crystal, space group, case, theory, result
Cu2HgSiTe4, Pmn21, -, GGA-PBEsol, formation energy from the elements -0.1 eV atom⁻¹
InB3N2P2, Pmm2, ε_biax = +3% in the (010) plane, evGW@r2SCAN, computed electronic band gap 0.5 eV